Calculated properties

Fe3Pd12Zn (P4/mmm) by r2SCAN => states at the Fermi level 0.62 per eV per atom
YTi₂Ga₂ (No. 139) by r2SCAN => states at the Fermi level 0.76 per eV per atom